Simulation summary

Compound	Symmetry	Theory	Formation energy per atom [eV/atom]
CrRh3O6 (chromium rhodium oxide)	P2/c, #13	r2SCAN+U	-1.3
Fe3O3(OH)3·H2O	P212121	r2SCAN+U+rVV10	-1.4
Rb3CaY3Te7 (rubidium calcium yttrium telluride)	R3m, #160	r2SCAN+rVV10	-1.7
Ag5S3 (silver sulfide)	P-43m, #215	r2SCAN+rVV10	0.1
HfNbMn3Al	P63mc	DFT-r2SCAN	-0.2
Mo2SbO6	P42/mnm	r2SCAN+U	-1.9
Fr2CsSb (francium cesium antimonide)	Fm-3m, #225	r2SCAN+rVV10	-0.5
YV5Co3	I4/mmm	DFT-r2SCAN	0.0